Simulation summary

formula & symmetry & system & method & third-order force as a percentage of the second-order force for classical thermal displacements & percentage contribution of four-phonon processes to the scattering of heat-carrying phonons \\
\hline
Cd3SeS2 & Fdd2 & at 300 K & r2SCAN+rVV10 & 23 & 32 \\